Calculated properties

- NbTiGe2Si2 [F222]: PW91 (remark: doubtful: it includes the strain energy of another functional's geometry) formation energy -0.42 eV per atom
- WBiI [P-6m2]: r2SCAN meta-GGA (remark: doubtful: it includes the strain energy of another functional's geometry) formation energy 0.73 eV per atom
- In3GaTeSe3 [P3m1]: PBE+D3(BJ) formation energy -0.40 eV per atom
- W2MoO9 [Cmmm]: revTPSS (remark: doubtful: it includes the strain energy of another functional's geometry) formation energy -1.87 eV per atom
- Hf3Mo3C2N4 [P3m1]: r2SCAN meta-GGA formation energy -0.79 eV per atom
- HgZnS2 [P6_3mc]: r2SCAN meta-GGA formation energy -0.57 eV per atom
- delta2-molybdenum mononitride: DFT (PBEsol) formation energy -0.64 eV per atom [expt.: MoN (phase not stated): formation enthalpy = -70 kJ/mol]
- RuCoAl2 [I4mm]: DFT (PBE) (remark: doubtful: it includes the strain energy of another functional's geometry) formation energy -0.61 eV per atom
- Mg2GeHgO4 [R3m]: DFT (PBE) formation energy -1.60 eV per atom
- PdNiSi2 [Pmc2_1]: SevenNet-l3i5 (machine-learned potential) formation energy -0.53 eV per atom
- B1 zinc telluride: r2SCAN meta-GGA (remark: doubtful: it includes the strain energy of another functional's geometry) formation energy -0.22 eV per atom [expt.: ZnTe (zincblende (B3), F-43m): formation enthalpy = -120 kJ/mol, or -0.624 eV/atom (298 K)]
- Zn2Sc2O5 [P63/mmc]: DFT (PBE) formation energy -2.52 eV per atom
- Pb3Ti2SnO9 [P4mm]: DFT (PBE) (remark: doubtful: it includes the strain energy of another functional's geometry) formation energy -1.89 eV per atom
- Mn6AgNi [P4/mmm]: MACE-MPA-0 (machine-learned potential) formation energy 0.18 eV per atom
- cubic CaZrO3 [Pm-3m], started as Pm-3m: r2SCAN meta-GGA (remark: doubtful: it includes the strain energy of another functional's geometry) formation energy -3.45 eV per atom [expt.: CaZrO3 (perovskite, Pnma): formation enthalpy = -1766.9 kJ/mol (298.15 K)]
- HfZr3O8 [C2/m]: r2SCAN meta-GGA (remark: doubtful: it includes the strain energy of another functional's geometry) formation energy -3.77 eV per atom
- Hf3S4Se2 [P3m1]: SCAN (remark: doubtful: it includes the strain energy of another functional's geometry) formation energy -1.68 eV per atom
- Pb2AsNbO6 [Pmm2]: DFT (PBEsol) formation energy -1.71 eV per atom
- In2PSb [P-4m2], P-4m2-ordered, unlike-pair fraction 50%: PET-OMAD-S (machine-learned potential) formation energy -0.10 eV per atom
- HfMoN2 [P-3m1], P-3m1-ordered, unlike-pair fraction 8%: DFT (PBEsol) formation energy -1.03 eV per atom
- YScIn2N4 [P-1]: DFT (PBE) formation energy -0.72 eV per atom
- HgRuAs2 [R3m]: DFT (PBEsol) formation energy 0.30 eV per atom
- Ni4AuCuSn2 [R-3m]: PET-OMat-S (machine-learned potential) formation energy -0.12 eV per atom
- CSi7 [Cm]: DFT (PBE) (remark: doubtful: it includes the strain energy of another functional's geometry) formation energy 0.21 eV per atom
- In2SeS [P-6m2]: SevenNet-l3i5+D3(BJ) (machine-learned potential) formation energy -0.54 eV per atom
- In2Ga3AlSb6 [P3m1]: r2SCAN meta-GGA formation energy -0.20 eV per atom
- Fe2CoNi [Pmmm]: SevenNet-0 (machine-learned potential) formation energy -0.05 eV per atom
- Ge2SSe [R-3m]: DFT (PBEsol) formation energy -0.26 eV per atom
- CsLiCoF4 [P4/mmm]: rVV10 (remark: not the ground state) formation energy -2.37 eV per atom
- GeSe [P63mc]: DFT (PBE) (remark: doubtful: it includes the strain energy of another functional's geometry) formation energy -0.13 eV per atom [expt.: GeSe (Pnma): formation enthalpy = -50.3 kJ/mol, or -0.26066 eV/atom (298.15 K)]
- W2SSe3 [P3m1]: r2SCAN meta-GGA (remark: doubtful: it includes the strain energy of another functional's geometry) formation energy -0.66 eV per atom
- Ga5SbSe4Te5 [Cm]: MACE-MPA-0 (machine-learned potential) (remark: doubtful: it relaxed to a cell whose proportions differ from the given one's by over 8%) formation energy -0.34 eV per atom